We ran DFT (r2SCAN) on a sheet of ZrMo2O8 and found that its electron band mass is 0.66 m₀.

When a sheet of HfZrSn4S12 is calculated with DFT (PBE), the electron band mass is 0.67 m₀.

When Pd₃Nb₂S₈ (space group Pbam) is calculated with DFT (PBE), the electron band mass is 0.82 m₀.

We ran DFT (PBE) on zinc-blende GaN (space group F-43m) and found that its electron band mass is 0.15 m₀. When GaN (F-43m) is measured, the electron mass is 0.15 m_e (zincblende, band edge).

When Pb4HfZrSn2O12 (space group Amm2) (+1% biaxial strain in the (100) plane, other dimensions held) is calculated with DFT (PBEsol) (remark: doubtful), the electron band mass is 0.47 m₀.

We ran DFT (PBEsol) on NaMg₄LaSb₄ (space group P2/m) (at the lattice parameters of NaMg₄LaBi₄) and found that its electron band mass is 0.32 m₀.

When Sn2Ge2SeTe3 (space group Cm) (+1.5% uniaxial strain along [001]) is calculated with DFT (r2SCAN), the electron band mass is 0.18 m₀.

We ran LDA+SOC on ScGe₂SbSe₅ (space group P3m1) and found that its electron band mass is 0.19 m₀.

When CaSnMoO6 (space group P312) is calculated with DFT (PBEsol), the electron band mass is 0.76 m₀.

We ran DFT (r2SCAN) on ordered PbHf₀.₅Ti₀.₅Se₃ (space group Pmm2) (remark: doubtful) and found that its electron band mass is 0.88 m₀.

We ran GLLB-SC on AlB₇N₈ (space group Cm) and found that its electron band mass is 1.64 m₀.

We ran GLLB-SC on K₂PtC₂ (space group P3̄m1) (under uniaxial strain of +2% in the [112̄0] direction) (remark: doubtful) and found that its electron band mass is 0.36 m₀.

We ran DFT (PBEsol) on NaLi3Se2 (space group Cmme) and found that its electron band mass is 0.58 m₀.

When MgZn7O8 (space group Pm) (-1.6% uniaxial strain along [010]) is calculated with r2SCAN+D3(BJ), the electron band mass is 0.21 m₀.

We ran DFT (PBE) on ordered Hg₀.₅Zn₀.₅S (space group P2) (under uniaxial strain of +2.4% in the [001] direction) and found that its electron band mass is 0.12 m₀.

We ran DFT (PBE) on Ga3Al3As5Sb (space group Cm) and found that its electron band mass is 0.05 m₀.

When 3R-MoSe₂ (ε_biax = +0.75% in the (0001) plane) is calculated with GFN1-xTB (tight binding) (remark: doubtful: it relaxed to a cell whose proportions differ from the given one's by over 8%), the electron band mass is 0.92 m₀. Measurements on MoSe2 (P63/mmc) find an electron mass of 0.8 m_e (monolayer).

When Li2TaNbO6 (space group C2/c) is calculated with DFT (LDA) (remark: doubtful), the electron band mass is 2.84 m₀.

When TiO2 (space group P42/nmc) is calculated with DFT (LDA), the electron band mass is 0.68 m₀. In experiments on TiO2 (anatase, I41/amd), the electron mass is 1 m_e (approximate).

When GeIn₃SbS₇ (space group P3m1) is calculated with vdW-DF-cx, the electron band mass is 0.40 m₀.

We ran DFT (PBE) on Ba2ZrTiO6 (space group Fm-3m) (at 10 GPa) and found that its electron band mass is 0.60 m₀.

When Sc₂In₂BN₅ (space group R3m) is calculated with DFT (PBEsol), the electron band mass is 0.35 m₀.

We ran DFT (LDA) on HfZrN₂O (space group Cm) (remark: doubtful) and found that its electron band mass is 1.74 m₀.

We ran DFT (PBE) on LiScAs₂O₇ (space group C2) (under uniaxial strain of -1.2% in the [100] direction) and found that its electron band mass is 0.58 m₀.

We ran GFN1-xTB (tight binding) on ordered Sn₀.₂Si₀.₈C (space group R3m) and found that its electron band mass is 0.66 m₀.

When Pb2ZrSnO6 (space group Amm2) is calculated with DFT (PBEsol), the electron band mass is 0.33 m₀.

We ran DFT (PBE) on SrZrO₃ (space group Pm3̄m) (at the lattice parameters of SrTiO₃) and found that its electron band mass is 0.44 m₀.

We ran DFT (PBE) on MgZn₅O₆ (space group P3m1) and found that its electron band mass is 0.18 m₀.

We ran DFT (PBEsol) on PbTeO₃ (space group P2₁/m) (remark: doubtful) and found that its electron band mass is 0.78 m₀.

When ordered W₀.₅Mo₀.₅O₃ (space group P42₁2) is calculated with DFT (r2SCAN), the electron band mass is 0.25 m₀.

We ran DFT (PBEsol) on ordered Mg₀.₁₂₅Cd₀.₁₂₅Zn₀.₇₅O (space group Cm) (ε_biax = -0.5% in the (001) plane) and found that its electron band mass is 0.15 m₀.

We ran DFT (PBEsol) on ordered Mg₀.₄Zn₀.₆S₀.₈Se₀.₂ (space group R3m) (under uniaxial strain of +1.5% in the [112̄0] direction) and found that its electron band mass is 0.17 m₀.